Computed values

| Formula | Space group | Method | Bulk modulus [GPa] |
|---|---|---|---|
| Nb4GaC2 | No. 194 | r2SCAN meta-GGA | 209 |